Computed values

* PtNiAl3 (P3m1), (11-20) surface, 6.2 Å film: r²SCAN average nearest-neighbor distance 2.448 Å, extent of the slab's atomic coordinates along the surface normal 4.184 Å, closest atom–atom distance 2.376 Å
* Zr2CN(11-20) (R-3m), film 9.8 angstroms in thickness: WC (remark: doubtful: it includes the strain energy of another functional's geometry) γ_surf 3.23 J/m²
* WMoTe4 (Pmmn), sheet, 2 layers: rev-vdW-DF2 electron affinity 3.97 eV
* Ga2NP (R3m): PET-OMat-S (machine-learned potential) formation enthalpy -0.21 eV per atom
* Pb3STe2(100) (I4/mmm), film 8.9 angstroms in thickness: r²SCANh theoretical band gap 1.29 eV
* Mn3Ir(0001) (P6_3/mmc), film 8.0 angstroms in thickness: LDA (remark: doubtful) workfunction 5.01 eV
* ZnAl2Se4 (Fd-3m): GGA-PBEsol ε(0) 12.9
* BiVC2 (P3m1), 2D sheet, 2L: PBE+D3(BJ) (remark: doubtful) cleaving energy 0.60 J/m²
* ScIn2AlO6 (R3): GW (G0W0@PBEsol) theoretical band gap 4.10 eV
* rock-salt KH(001), film 11.2 angstroms in thickness: revPBE (remark: doubtful: the cell, or its vacuum, may be too small for this result) electron affinity 0.77 eV
* YScAlN3 (C2/m): PET-OMat-S (machine-learned potential) bulk modulus B 177 GPa
* BiSb5Se9, 2D sheet: HSE IP 5.72 eV